Simulation summary

We ran PBEsol on Rh5 on S-deficient monolayer MoS2 (freestanding, one S vacancy per 16 top S sites) (most favorable adsorption geometry found, cluster unreacted with the surface) (remark: the same calculation in r2SCAN+rVV10 missed its lab check) and found that its E/atom above the bulk metal is 1.65 eV and its binding energy per atom relative to free atoms (positive = bound) is 5.03 eV.

We ran r2SCAN+rVV10 on a 4-atom Cu cluster on TiN(111), with a full layer of O in the places of the next N, and H on one O in three (lowest form found, unreacted with the surface) (remark: this method missed its lab check; an idealized termination) and found that its E/atom above the bulk metal is 1.76 eV, its binding energy per atom relative to free atoms (positive = bound) is 2.37 eV and its fragmentation energy into adsorbed clusters of 2 and 2 atoms is 1.76 eV.

We ran PBEsol on Mo_3/m-HfO2(-111) (clean surface) (most favorable adsorption geometry found, cluster unreacted with the surface) (remark: the same calculation in r2SCAN+rVV10 missed its lab check; a much lower form may have been missed; the flat form isn't level) and found that its E/atom above the bulk metal is 2.93 eV and its binding energy per atom relative to free atoms (positive = bound) is 4.19 eV.

We ran rev-vdW-DF2 on a 3-atom copper cluster adsorbed on the α-cristobalite SiO2(101) surface bearing 2.4 trimethylsiloxy and 2.4 OH groups per nm² (most favorable adsorption geometry found, cluster unreacted with the surface) (remark: the same calculation in r2SCAN+rVV10 missed its lab check; may include a change of the surface itself; an atom lies within the surface) and found that its E/atom above the bulk metal is 1.97 eV and its binding energy per atom relative to free atoms (positive = bound) is 1.63 eV.

When a 6-atom Au cluster on Si(111), with one CH3 on each top Si atom (lowest form found, unreacted with the surface) is calculated with r2SCAN+rVV10 (remark: this method missed its lab check), the E/atom above the bulk metal is 1.50 eV, the binding energy per atom relative to free atoms (positive = bound) is 2.32 eV, the fragmentation energy into adsorbed clusters of 4 and 2 atoms is 2.62 eV and the fragmentation energy into adsorbed clusters of 3 and 3 atoms is 3.92 eV.